{"formula": "H16Mg7Ti", "sg": "Fm-3m", "xc": "r2SCAN", "a-axis lattice constant [Å]": 9.353}
{"formula": "AsAuTe", "sg": "C2/m", "xc": "r²SCAN+rVV10", "DOS within ~0.2 eV of EF [states/eV per atom]": 0.282}
{"formula": "CrMo2N4Nb", "sg": "P3m1", "case": "substitutional fluorine impurity at the nitrogen site (next to 6 Mo), site fraction 1/16", "xc": "HSE12", "remark": "doubtful: the cells may differ in a second way, such as a distortion that only some of them made, so their differences needn't come from the stated change", "DOS within ~0.4 eV of EF [states/eV per atom]": 0.301}
{"formula": "TiTa2Ge2", "sg": "P4/mbm", "xc": "PBEsol", "DOS within ~0.2 eV of EF [states/eV per atom]": 0.340, "Hill shear modulus [GPa]": 110.5, "Hill Young's modulus EH [GPa]": 277.6, "c11 [GPa]": 316.1, "c12 [GPa]": 116.0, "c13 [GPa]": 134.7}
{"formula": "(100)-oriented BaBiGePt2 surface", "sg": "P21/m", "case": "14.3 Å thick film", "xc": "PBEsol", "E_vac − EF [eV]": 3.69}
{"formula": "Al3IrNiPdZr3", "sg": "P-6", "xc": "PBEsol", "reflectance at 589 nm [%]": 61.42, "n(589 nm)": 3.584, "imaginary part of the refractive index at 589 nm": 4.019, "n(193 nm)": 1.363, "imaginary part of the refractive index at 193 nm": 2.086}
{"formula": "As4Ga4In3P3", "sg": "R3m", "case": "neutral indium-on-gallium antisite defect (site 4 of 4), pure-element reservoirs, 42-atom supercell", "xc": "PET-OMat-S (machine-learned potential)", "formation enthalpy [eV]": 0.27}
{"formula": "AsClTe", "sg": "P63mc", "case": "freestanding sheet, 3-layer-thick film", "xc": "rVV10", "calculated band gap Eg [eV]": 0.00}
{"formula": "Ag3Al4Ba2Zn", "sg": "P-4m2", "xc": "HSE06", "DOS within ~0.4 eV of EF [states/eV per atom]": 0.501}
{"formula": "AlNNiSc", "sg": "P4/nmm", "xc": "HSE06", "remark": "doubtful: it includes the strain energy of another functional's geometry", "enthalpy of formation [eV atom⁻¹]": -1.01}
{"formula": "BaGeO6Os", "sg": "P312", "xc": "MACE-MPA-0 (machine-learned potential)", "atomic volume [A^3/atom]": 15.2}
{"formula": "lithium hydroselenide (LiHSe)", "sg": "Cc", "case": "neutral vacancy on the hydrogen sublattice, 72-atom supercell", "xc": "r²SCAN+rVV10", "total spin moment ms of the cell [μ_B]": 1, "largest local spin magnetic moment μ_spin [μ_B]": 0.547}